[MACE-MPA-0 (machine-learned potential)] tetragonal AlPd4Mg3 (space group I4/mmm, tetragonal), neutral vacant Al site, 32-atom supercell, referenced to the pure elements: formation energy = 2.5 eV